According to PET-OMAD-S (machine-learned potential), HfTiSi4 (space group P2/c) has a K0 of 135 GPa.
At the PBEsol level, the (010) facet of BaSrF2I2 (space group P21/m) (slab thickness = 9.1 Å) shows a mean nearest-neighbour distance of 2.667 Å, a slab thickness d between the centres of the outermost atoms of 7.261 Å and a closest atom–atom distance of 2.237 Å.
At the LDA level, lithium metasilicate (Li2SiO3) (space group Cmc21) shows a calculated direct band gap of 5.749 eV.
At the HSE06 level, a (110) slab of copper(I) chloride (CuCl) (~9 Å thick, outermost Cl replaced by F) shows a calculated direct band gap of 2.764 eV.
At the r²SCAN level, ZnCuF4 (space group I4/mcm) shows a maximum site-projected spin moment of 0.771 μ_B.
According to SevenNet-0 (machine-learned potential), iridarsenite (iridium diarsenide) (space group P21/c) has a formation energy of -0.5 eV/atom.
At the PBE level, indium germanate (In2Ge2O7) (space group Fd-3m) shows a formation energy of -1.6 eV/atom.
At the PBE+D3(BJ) level, CsKH2F4 (space group I422) shows a me* of 0.53 m₀.